Simulation summary

Al2Cu [P-3m1], neutral Cu vacancy, 27-atom cell, Al-rich by DFT (PBEsol) (remark: doubtful) -> formation energy 0.54 eV
β-tin Si [No. 141] by DFT (PBEsol) -> cell length a 4.766 angstrom, unit-cell edge length c 2.648 angstrom, theoretical density 3.101 g/cm3, mean nearest-neighbour (NN) spacing 2.473 angstrom, minimum interatomic distance 2.473 angstrom [experiment: Si (diamond, Fd-3m): density = 2.32 g/cm³ (295 K)]
(0001)-oriented FeRu3 surface [No. 194], d_slab = 10.4 Å by DFT (PBEsol) (remark: doubtful) -> E_vac − EF 5.14 eV
TiWTa4Al18 [No. 65], neutral Ta vacancy (V_Ta) (site 2 of 2), supercell size: 48 atoms by DFT (PBEsol) -> average outward relaxation of the first-neighbor shell around the defect -0.034 angstrom, maximum host-atom displacement 0.148 angstrom
PtSSe [No. 156], Al incorporated on the Pt sublattice (Al_Pt) (next to 6 Se), 1/8 substitution by PBE+D3(BJ) (remark: doubtful) -> total spin magnetic moment of the cell 0.306 μ_B, largest local magnetic moment (spin contribution) 0.012 μ_B
Sc2Sb2S3Te3, sheet by DFT (PBEsol) (remark: doubtful) -> ionization potential (IP) 5.64 eV
(010)-oriented ordered Hg0.25Zn0.75S surface [No. 8], d_slab = 3.9 Å by PBEsol+D3(BJ) -> ionization potential (IP) 6.10 eV
(110)-oriented InGa2As3 surface [No. 36], d_slab = 8.0 Å by PET-OMAD-S (machine-learned potential) -> γ_surf 0.52 J/m2
Ti2CrN3 [Immm], Bi substituting for Ti, 10% Bi by DFT (PBE) -> near-Fermi-level density of states (DOS, window half-width ≈ 0.4 eV) 0.379 states/eV per atom, spin polarization near the Fermi level -11.21 %, total spin magnetic moment of the cell 9.22 μ_B, largest local magnetic moment (spin contribution) 2.242 μ_B
(11-20)-oriented LaY3O6 surface [No. 156], d_slab = 5.6 Å by HSE06+D3(BJ) -> computed band-gap energy 3.63 eV
Ga5BAs6 [No. 157] by HSE06@PBE -> computed band-gap energy 1.08 eV
layered Li2MnO3 [C2/m], P substituting for O (site 2 of 2), 1 in 18 by DFT (PBEsol) -> total spin magnetic moment of the cell 1 μ_B, largest local magnetic moment (spin contribution) 2.343 μ_B